DFT results

r2SCAN+rVV10 gives DyOBr (space group No. 166) a depth of the hole polaron level of 1.30 eV and a hole self-trapping energy of 0.278 eV.